DFT-r2SCAN run on Zr6PdZn [I4/mmm] finished: net moment = 0.00 μB/atom
DFT-r2SCAN run on YFe2Al [Pmma] (remark: the magnetic order is undecided) finished: net moment = 1.05 μB/atom